Simulation summary

Within r2SCAN meta-GGA, Sb incorporated on the C sublattice in hexagonal Ta2AlC (P6_3/mmc) is found to have a local magnetic moment on Sb of 0 μB, a V_rel of 24.9 Å³, a minimum Sb-Ta distance of 2.51 Å and a minimum Sb-C distance of 3.09 Å.